DFT results

- Li3TbBi2 (P-3m1): HSE06 intrinsic carrier conc. (T = 300 K) 5.6e+18 cm⁻³, intrinsic carrier conc. (T = 600 K) 2e+19 cm⁻³, intrinsic carrier conc. (T = 900 K) 4.2e+19 cm⁻³